Simulation summary

When Al3 Cr1 O6 (R3) is calculated with r2SCANh, the formation energy from the elements is -3.12 eV/atom.
When B1 Ru3 Ti1 (Pm$\bar{3}$m) is calculated with r2SCAN meta-GGA, the shear modulus G is 159.1 GPa and the elastic modulus is 397 GPa.
When Mg$_2$Ni$_3$Si Laves phase is calculated with r2SCAN meta-GGA, the calculated bandgap is 0.00 eV.
When Fe1 K2 Na1 O3 (Cmme) is calculated with r2SCAN meta-GGA, the calculated bandgap is 2.64 eV.